Calculated properties

Crystal	Space group	experimental value	Functional	Remark	Formation energy [eV per atom]
Ag$_{3}$Cu$_{3}$Bi$_{2}$	Pmm2	-	PET-OMat-S (machine-learned potential)	-	0.15
Re$_{2}$S$_{3}$Te	P3m1	-	LDA	-	-0.28
Cd3SSeTe	No. 156	-	PBE	-	-0.54
BaCu$_{3}$Ru$_{4}$O$_{12}$	Im-3	-	PBE	-	-1.02
AsBrZn2	No. 160	-	PBE+D3	-	-0.43
ZrZn$_{2}$In	P4/mmm	-	rSCAN	doubtful: it includes the strain energy of another functional's geometry	-0.36
NaTiSSe	Pmm2	-	SevenNet-0 (machine-learned potential)	-	-1.12
SrPbHf$_{2}$O$_{6}$	P4/mmm	-	LDA	-	-3.32
2H-SiC	P6$_{3}$mc	SiC (β, cubic, F-43m): formation enthalpy -65.3 kJ/mol (298 K)	PW91	doubtful: it includes the strain energy of another functional's geometry	-0.28
MoNb$_{7}$N$_{8}$	P2/m	-	PET-OMat-S (machine-learned potential)	-	-0.82
CaCuPbO$_{4}$	I4mm	-	SevenNet-l3i5 (machine-learned potential)	-	-1.27
ZrZn$_{2}$Al	P4/mmm	-	PBEsol	-	-0.42